First-principles data

Q: What does PET-OMAD-S (machine-learned potential) give for ScAg5 (space group P-62m)?
A: The elastic stiffness constant C$_{44}$ is 28.70 GPa, the Poisson's ratio (Voigt–Reuss–Hill average) is 0.357, the polycrystalline P-wave velocity is 4.052 km s⁻¹, the speed of sound (shear waves, polycrystal) is 1.911 km s⁻¹ and the Debye temperature Θ$_{D}$ from the average sound velocity is 247.9 K.

Q: What does PET-OMAD-S (machine-learned potential) give for LiMgRbS$_{2}$ (space group I$\bar{4}$m2, tetragonal)?
A: The elastic stiffness constant C$_{44}$ is 9.30 GPa, the Poisson's ratio (Voigt–Reuss–Hill average) is 0.244, the polycrystalline P-wave velocity is 4.275 km s⁻¹, the speed of sound (shear waves, polycrystal) is 2.488 km s⁻¹ and the Debye temperature Θ$_{D}$ from the average sound velocity is 290.2 K.